Computed values

Calculations on Pb2ScLiO6 in R3, rhombohedral (-0.8% uniaxial deformation along [11-20]) with r2SCAN+rVV10 yield a computed smallest direct gap of 1.586 eV.